With r2SCAN+rVV10//rev-vdW-DF2, we obtain for (CH₃)₃CNH₂ on EtCp-precovered Ir(111) (1.9 EtCp/nm²) (slab cell with a surface area of 1.61 nm²) (remark: the same calculation in rev-vdW-DF2 missed its lab check on clean surfaces) an E_ad (negative = bound) of -1.53 eV.